First-principles data

Formula, Space group, Functional, Volume per atom [Å^3/atom]
WRuAg₂, #38, r²SCAN, 16.2